Computed values

Cl on C's site next to a vacancy of Si in 4H-SiC (P63mc) (4H polytype, charge 0, spin 1/2, on the hexagonal site of C and the quasi-cubic site of Si, about C1 symmetry, nucleus: C with 4 Si at 1.87 to 1.90 Å, 2.93 Å from the atom with the most spin) was studied in r²SCAN on HSE06 geometries (remark: in a test radical the isotropic part was over 25% off the all-electron value), where its isotropic ¹³C hyperfine coupling constant equals 15.8 MHz and its axial component b of the carbon-13 hyperfine tensor (A∥ = a + 2b) equals 3.29 MHz. The C_i defect in cubic diamond (C) (charge +1, spin 1/2, about D2 symmetry, nucleus: C with 3 C at 1.28 to 1.41 Å, part of the defect and with the most spin, mean of 2 alike) was studied in r²SCAN on HSE06 geometries (remark: in a test radical the isotropic part was over 25% off the all-electron value), where its isotropic ¹³C hyperfine coupling constant equals 78.9 MHz and its axial component b of the carbon-13 hyperfine tensor (A∥ = a + 2b) equals 47.7 MHz.